First-principles data

* amorphous SiO2 with an areal OH density of 4.1 groups/nm², reaction O-H* + O-Ni(acac)* → (O)2Ni* + Hacac (later ligand exchange; following O-H* + Ni(acac)2 → O-Ni(acac)* + Hacac; the grafted Ni is bonded to one O, one OH and one Si of the surface), in-plane supercell area 1.45 nm²: HSE06-D3(BJ)//r2SCAN+rVV10 (remark: r2SCAN+rVV10 missed its lab check on barriers; a second program differs on some of this step's energies; a spin crossing wasn't calculated; a structure isn't fully relaxed; its electronic state is in doubt; one patch of a glass that a learned potential made; the path ends above the lowest product, and the step's own rise may be far lower) overall reaction barrier, maximum energy rise from any state to a subsequent state, including product desorption 2.80 eV
* Ru(10-10) with 6.5 Cl per nm² on its terrace, etch step *RuO2 + *Cl → RuO2Cl(g) (the Ru is an adatom, and takes Cl from the terrace), 0.92 nm² cell: r2SCAN+rVV10 (remark: not checked against measurements; its electronic state is in doubt; r2SCAN+rVV10's magnetism here may be an artefact; the open-shell product is less sure) overall activation energy with desorption included, taken as the largest climb from any state to a later one 5.74 eV